## cubic MgZrPdCu (space group F4̄3m, No. 216), neutral magnesium-on-palladium antisite defect (Mg(Pd)), 32-atom cell
r²SCAN results
density of electronic states g(E) within roughly 0.4 eV on either side of the Fermi level: 0.597 states/eV per atom

## tetragonal NiCuAl₂ (space group P4/mmm, No. 123), (110) slab, 6.1 Å film
HSE results
remark: doubtful: it includes the strain energy of another functional's geometry
γ_surf: 1.4 J/m²

## orthorhombic WSnS₄ (space group Pmmn, No. 59), free-standing 2D crystal, 1 layer
vdW-DF3-opt1 results
density of electronic states g(E) within roughly 0.2 eV on either side of the Fermi level: 0.354 states/eV per atom

## cubic MnFe₂Al (space group Fm3̄m, No. 225), substitutional silver on the aluminum site (Ag(Al)), 1 in 8
r²SCAN results
remark: not the ground state
a-axis lattice constant: 5.873 angstrom
average distance from the dopant site to its 8 nearest neighbors: 2.574 angstrom
atomic volume change ΔΩ/Ω0: 1.669 %

## orthorhombic Cs₂TlAs (space group Amm2, No. 38), (010) slab, 11.2 Å film
HSE results
calculated minimum direct band gap: 0.564 eV

## trigonal Si₄CGe₃ (space group P3m1, No. 156)
GGA-PBEsol results
density of electronic states g(E) within roughly 0.4 eV on either side of the Fermi level: 0.132 states/eV per atom

## tetragonal Y₂TaPt₉ (space group P4/mmm, No. 123), substitutional gadolinium on the yttrium site (Gd(Y)), 1 in 4
GGA-PBEsol results
a-axis lattice constant: 4.028 angstrom
lattice parameter c: 12.10 angstrom
average distance from the dopant site to its 12 nearest neighbors: 2.888 angstrom
atomic volume change ΔΩ/Ω0: 0.253 %

## cubic Ti₆PtSn (space group Pm3̄, No. 200), substitutional gold on the platinum site (Au(Pt)), 1 in 4
PBEsol+SOC results
remark: doubtful: it includes the strain energy of another functional's geometry
substitutional energy: 0.8 eV

## B2 VRu (space group Pm3̄m, No. 221), substitutional molybdenum on the ruthenium site (Mo(Ru)), 1 in 16
HSE results
density of electronic states g(E) within roughly 0.4 eV on either side of the Fermi level: 0.729 states/eV per atom

## tetragonal ZrTi₂V₂N₅ (space group I4/mmm, No. 139)
SG4 results
remark: doubtful: it includes the strain energy of another functional's geometry
formation energy: -1.5 eV atom⁻¹

## tetragonal Ti₂TaNi₂Al₅ (space group P4/mbm, No. 127), (100) slab, 17.2 Å film
r²SCAN results
work function φ: 4.1 eV

## cubic Mn₃Pt (space group Pm3̄m, No. 221), (311) slab, 5.4 Å film
HSE results
remark: doubtful: the result may owe much to the strain of another method's geometry
density of electronic states g(E) within roughly 0.2 eV on either side of the Fermi level: 0.341 states/eV per atom
electron spin polarization in an energy window around EF: -26.20 %
maximum local spin moment: 4.334 μB

## trigonal Mg₂Ge (space group P31m, No. 157), neutral germanium-site vacancy (V(Ge)) (site 2 of 2), 27-atom cell
r²SCAN results
avg. 1NN radial relaxation around the defect (+ outward, − inward): 0.043 angstrom
maximum host-atom displacement Δr_max: 0.364 angstrom

## tetragonal Ca₂Rh₃AlSi₄ (space group P4̄m2, No. 115), neutral rhodium-on-calcium antisite defect (Rh(Ca)), 30-atom cell, from the pure elements
GGA-PBEsol results
defect formation energy: 1.9 eV

## ErCuAl (space group P-62m), (10-10) surface, 6.0 Å film
GGA-PBEsol results
work function φ: 2.8 eV

## tetragonal Zr₃Pd₄Sb₄ (space group I4̄2m, No. 121)
r²SCAN results
a-axis lattice constant: 6.346 angstrom
lattice parameter c: 12.52 angstrom